r2SCAN+rVV10 shifted to the HSE06 gap predicts that orthorhombic Er2PoS2 (#71) has a refractive index at long wavelengths of 2.61, an electronic permittivity of 6.81, a refractive index at 589 nm of 2.95, a birefringence at long wavelengths of 0.375, a birefringence at 589 nm of 0.638 and an onset of direct absorption at 1 per μm of 2.45 eV.
r2SCAN shifted to the HSE06 gap predicts that orthorhombic F4PuRb (#62) has a refractive index at long wavelengths of 1.55, an electronic permittivity of 2.41, a refractive index at 589 nm of 1.56, a birefringence at long wavelengths of 0.003, a birefringence at 589 nm of 0.003 and a Abbe number of 81.
r2SCAN+rVV10 shifted to the HSE06 gap gives monoclinic O13P4Sb2 (#15) a refractive index at long wavelengths of 1.75, an electronic permittivity of 3.06, a refractive index at 589 nm of 1.77, a birefringence at long wavelengths of 0.077, a birefringence at 589 nm of 0.084 and a Abbe number of 42.
r2SCAN shifted to the HSE06 gap predicts that KOsF6 (R-3) has a refractive index at long wavelengths of 1.60, an electronic permittivity of 2.55, a refractive index at 589 nm of 1.62, a birefringence at long wavelengths of 0.021, a birefringence at 589 nm of 0.021 and a Abbe number of 39.
r2SCAN+rVV10 shifted to the HSE06 gap gives monoclinic BaGaSb3 (#9) a refractive index at long wavelengths of 4.05, an electronic permittivity of 16.4, a refractive index at 589 nm of 4.26, a birefringence at long wavelengths of 0.688, a birefringence at 589 nm of 1.028 and an onset of direct absorption at 1 per μm of 1.28 eV.
r2SCAN shifted to the HSE06 gap predicts that monoclinic O5SbTa (#15) has a refractive index at long wavelengths of 2.03, an electronic permittivity of 4.13, a refractive index at 589 nm of 2.08, a birefringence at long wavelengths of 0.195, a birefringence at 589 nm of 0.215 and a Abbe number of 35.
r2SCAN shifted to the HSE06 gap predicts that monoclinic ordered AgBSe1.5S0.5 (#5) has a refractive index at long wavelengths of 2.75, an electronic permittivity of 7.57, a refractive index at 589 nm of 2.96, a birefringence at long wavelengths of 0.158, a birefringence at 589 nm of 0.208 and an onset of direct absorption at 1 per μm of 2.99 eV.
r2SCAN shifted to the HSE06 gap predicts that Ca3Ga2O6 (I4/mmm) has a refractive index at long wavelengths of 1.87, an electronic permittivity of 3.48, a refractive index at 589 nm of 1.90, a birefringence at long wavelengths of 0.018, a birefringence at 589 nm of 0.023 and a Abbe number of 36.
r2SCAN shifted to the HSE06 gap gives monoclinic F3KOTe (#4) a refractive index at long wavelengths of 1.56, an electronic permittivity of 2.42, a refractive index at 589 nm of 1.58, a birefringence at long wavelengths of 0.060, a birefringence at 589 nm of 0.065 and a Abbe number of 41.
r2SCAN+rVV10 shifted to the HSE06 gap predicts that Rb2NbBr2Cl4 (I4/mmm) has a refractive index at long wavelengths of 1.94, an electronic permittivity of 3.75, a refractive index at 589 nm of 1.70, a birefringence at long wavelengths of 0.085, a birefringence at 589 nm of 0.180 and an onset of direct absorption at 1 per μm of 1.67 eV.
r2SCAN shifted to the HSE06 gap gives rhombohedral Li2NpO6Zr (#146) a refractive index at long wavelengths of 2.11, an electronic permittivity of 4.45, a refractive index at 589 nm of 2.17, a birefringence at long wavelengths of 0.023, a birefringence at 589 nm of 0.026 and a Abbe number of 25.
r2SCAN shifted to the HSE06 gap predicts that triclinic Bi4F2O5 (#2) has a refractive index at long wavelengths of 2.15, an electronic permittivity of 4.61, a refractive index at 589 nm of 2.23, a birefringence at long wavelengths of 0.168, a birefringence at 589 nm of 0.183 and a Abbe number of 19.
r2SCAN shifted to the HSE06 gap gives orthorhombic O7RuY3 (#20) a refractive index at long wavelengths of 2.25, an electronic permittivity of 5.06, a refractive index at 589 nm of 2.41, a birefringence at long wavelengths of 0.058, a birefringence at 589 nm of 0.061 and an onset of direct absorption at 1 per μm of 2.59 eV.
r2SCAN shifted to the HSE06 gap predicts that half-Heusler PtSnTi (#216) has a refractive index at long wavelengths of 4.03, an electronic permittivity of 16.3, a refractive index at 589 nm of 5.76, an onset of direct absorption at 1 per μm of 2.18 eV, a calculated onset above band gap of 0.87 eV and an onset of direct absorption at 10 per μm of 2.24 eV.
r2SCAN+rVV10 shifted to the HSE06 gap gives trigonal ordered HfSe1.5S0.5 (#164) a refractive index at long wavelengths of 3.03, an electronic permittivity of 9.18, a refractive index at 589 nm of 3.83, a birefringence at long wavelengths of 0.469, a birefringence at 589 nm of 0.807 and an onset of direct absorption at 1 per μm of 1.58 eV.
r2SCAN shifted to the HSE06 gap gives orthorhombic CsO4STl (#63) a refractive index at long wavelengths of 1.73, an electronic permittivity of 2.98, a refractive index at 589 nm of 1.75, a birefringence at long wavelengths of 0.015, a birefringence at 589 nm of 0.016 and a Abbe number of 38.
r2SCAN shifted to the HSE06 gap predicts that Tl3Mn2PaS6 (C2/m) has a refractive index at long wavelengths of 2.90, an electronic permittivity of 8.39, a refractive index at 589 nm of 3.73, a birefringence at long wavelengths of 0.099, a birefringence at 589 nm of 0.486 and an onset of direct absorption at 1 per μm of 1.97 eV.
r2SCAN shifted to the HSE06 gap + spin-orbit coupling predicts that orthorhombic BiCs2O8PW (#73) has a refractive index at long wavelengths of 1.82, an electronic permittivity of 3.32, a refractive index at 589 nm of 1.86, a birefringence at long wavelengths of 0.043, a birefringence at 589 nm of 0.047 and a Abbe number of 32.
r2SCAN shifted to the HSE06 gap predicts that monoclinic BiInO4 (#13) has a refractive index at long wavelengths of 2.35, an electronic permittivity of 5.54, a refractive index at 589 nm of 2.45, a birefringence at long wavelengths of 0.092, a birefringence at 589 nm of 0.273 and an onset of direct absorption at 1 per μm of 1.18 eV.
r2SCAN+U shifted to the HSE06 gap predicts that Y4Mo4O11 (Pbam) has a refractive index at long wavelengths of 2.70, an electronic permittivity of 7.27, a refractive index at 589 nm of 2.83, a birefringence at long wavelengths of 0.087, a birefringence at 589 nm of 0.246 and an onset of direct absorption at 1 per μm of 1.03 eV.
r2SCAN shifted to the HSE06 gap predicts that monoclinic Co5KS8 (#12) has a refractive index at long wavelengths of 3.72, an electronic permittivity of 13.9, a refractive index at 589 nm of 4.50, a birefringence at long wavelengths of 0.398, a birefringence at 589 nm of 1.039 and an onset of direct absorption at 1 per μm of 1.61 eV.
r2SCAN+U shifted to the HSE06 gap gives tetragonal rubidium tetrafluoroferrate(III) (#127) a refractive index at long wavelengths of 1.52, an electronic permittivity of 2.30, a refractive index at 589 nm of 1.53, a birefringence at long wavelengths of 0.024, a birefringence at 589 nm of 0.026 and a Abbe number of 43.
r2SCAN+rVV10 shifted to the HSE06 gap gives K3SbSeS3 (R3c) a refractive index at long wavelengths of 2.05, an electronic permittivity of 4.21, a refractive index at 589 nm of 2.15, a birefringence at long wavelengths of 0.064, a birefringence at 589 nm of 0.087 and a Abbe number of 13.
r2SCAN+U shifted to the HSE06 gap gives triclinic FeGa2O6Sn (#1) a refractive index at long wavelengths of 2.01, an electronic permittivity of 4.06, a refractive index at 589 nm of 2.06, a birefringence at long wavelengths of 0.037, a birefringence at 589 nm of 0.044 and an onset of direct absorption at 1 per μm of 3.25 eV.